We ran HSE on V4Ir6AlIn (space group I4/mmm) (remark: doubtful: the cell and its end members may not have kept one structure) and found that its energy of mixing from V2Ir3Al and V2Ir3In in the P4/mmm structure is 38.12 meV/atom.